Computed values

| Crystal | Space group | System | Functional | Remark | Formation enthalpy [eV] |
|---|---|---|---|---|---|
| BiInAuNi<sub>3</sub> | #156 | neutral vacant Ni site (next to 2 Au, 3 Bi, 3 In and 6 Ni), 36-atom cell, from the pure elements | HSE06 | doubtful: it includes the strain energy of another functional's geometry | -0.09 |
| Zr3NbSi4C8 | Pm | neutral Zr-on-Si antisite (site 4 of 4), 32-atom cell, from the pure elements | OFR2 | doubtful: it includes the strain energy of another functional's geometry | -0.14 |
| Zn<sub>3</sub>CdS<sub>2</sub>Te<sub>2</sub> | #6 | neutral Cd self-interstitial, 32-atom cell, from the pure elements | LDA | doubtful: it includes the strain energy of another functional's geometry | 1.91 |
| Cd3Zn3S4Se2 | P-4m2 | neutral Zn vacancy (next to 2 S and 2 Se), 24-atom cell, from the pure elements | SOGGA11 | doubtful: it includes the strain energy of another functional's geometry | 3.73 |
| Ni<sub>12</sub>FeMn<sub>3</sub> | #65 | neutral vacant Mn site (site 1 of 2), 32-atom cell, from the pure elements | r2SCAN+rVV10 | doubtful: it includes the strain energy of another functional's geometry | 3.15 |
| Al<sub>6</sub>AsSb<sub>5</sub> | #25 | neutral As on the Al site (site 4 of 4), 48-atom cell, from the pure elements | r2SCAN | - | 1.74 |
| ZrAg<sub>2</sub>RbCsTe<sub>4</sub> | #3 | neutral Ag on the Zr site, 36-atom cell, from the pure elements | r2SCAN | - | 4.96 |
| Al<sub>5</sub>In | #123 | neutral In on the Al site (site 2 of 3), 54-atom cell, In-rich | HSE06 | doubtful: it includes the strain energy of another functional's geometry | 0.84 |
| ordered In<sub>0.375</sub>Ga<sub>0.625</sub>As | #160 | neutral vacant As site (site 6 of 8), 48-atom cell, from the pure elements | LDA | doubtful: it includes the strain energy of another functional's geometry | 3.26 |
| V<sub>3</sub>WTa<sub>2</sub>C<sub>6</sub> | #12 | neutral Ta on the vanadium site (site 2 of 2), 24-atom cell, from the pure elements | rev-vdW-DF2 | doubtful: it includes the strain energy of another functional's geometry | -0.18 |
| Ca5MnP4 | Cm | neutral Mn-on-Ca antisite (site 3 of 5), 30-atom cell, from the pure elements | HSE06 | not the ground state; doubtful: it includes the strain energy of another functional's geometry | 2.05 |
| In<sub>8</sub>Mg<sub>4</sub>Ba | #12 | neutral Mg self-interstitial, 26-atom cell, from the pure elements | r2SCAN+SOC | doubtful: it includes the strain energy of another functional's geometry | 0.89 |